Calculated properties

* diamond cubic Si, chromium-boron pair (Cr_i–B_Si), charge +1, spin 2, about Cs symmetry, nucleus: Si with 4 Si at 2.35 to 2.46 Å and 1 Cr at 2.47 Å, 2.47 Å from the atom with the most spin, mean of 2 alike: PBEsol on HSE06 geometries (remark: the isotropic part lacks core polarization) Fermi-contact hyperfine coupling a for silicon-29 5.57 MHz, axial spin-dipolar term b of the ²⁹Si A-tensor (A∥ = a_iso + 2b) -1.43 MHz
* 4H-SiC, hydrogen-oxygen pair (H_i–O_C), 4H polytype, charge 0, spin 1/2, on the quasi-cubic site of C, about C1 symmetry, nucleus: Si with 4 C at 1.88 to 1.89 Å, 2.96 Å from the atom with the most spin: HSE06 (remark: this charge is never the stable one; rough, as it's sensitive to the k-mesh; the isotropic part lacks core polarization) Fermi-contact hyperfine coupling a for silicon-29 -19.8 MHz, axial spin-dipolar term b of the ²⁹Si A-tensor (A∥ = a_iso + 2b) -2.07 MHz
* beta-Si3N4 (space group P63/m), oxygen-boron pair (ON–BSi), charge -1, spin 1/2, on the N site with 3 Si at a mean 1.74 Å, about C1 symmetry, nucleus: Si with 4 N at 1.71 to 1.74 Å, 4.56 Å from the atom with the most spin: r2SCAN on HSE06 geometries (remark: this charge is never the stable one; the isotropic part lacks core polarization) Fermi-contact hyperfine coupling a for silicon-29 -47.1 MHz, axial spin-dipolar term b of the ²⁹Si A-tensor (A∥ = a_iso + 2b) -2.37 MHz
* α-quartz SiO2, arsenic incorporated on the silicon sublattice (AsSi), charge 0, spin 1/2, about C2 symmetry, nucleus: Si with 4 O at 1.60 to 1.62 Å, 4.55 Å from the atom with the most spin, mean of 2 alike: DD-PBE0 on HSE06 geometries (remark: this charge is never the stable one; the isotropic part lacks core polarization) Fermi-contact hyperfine coupling a for silicon-29 0.68 MHz, axial spin-dipolar term b of the ²⁹Si A-tensor (A∥ = a_iso + 2b) -0.20 MHz
* zinc blende Si0.5Ge0.5, native germanium interstitial (Ge_i), an ordered alloy, charge +1, spin 1/2, about Cs symmetry, nucleus: Si with 4 Ge at 2.40 to 2.51 Å and 1 Si at 2.44 Å, 2.44 Å from the atom with the most spin, mean of 2 alike: PBEsol on HSE06 geometries (remark: this charge is never the stable one; the isotropic part lacks core polarization) Fermi-contact hyperfine coupling a for silicon-29 -39.4 MHz, axial spin-dipolar term b of the ²⁹Si A-tensor (A∥ = a_iso + 2b) -1.87 MHz